Calculated properties

Calculations on wurtzite SnC in P63mc (+1.5% biaxial strain in the (0001) plane) with PET-MAD-S 1.6 (machine-learned potential) yield an elastic strain energy of 7.278 meV per atom and an avg. in-plane stress (+ = tension) of 4.712 GPa.

With PET-OMat-S (machine-learned potential), we obtain for the zirconium molybdenum iron germanide ZrMo3Fe3Ge6 in Cmm2 (remark: not the ground state) a lowest ω_opt(Γ) (< 0 if imaginary) of 85.11 cm^-1.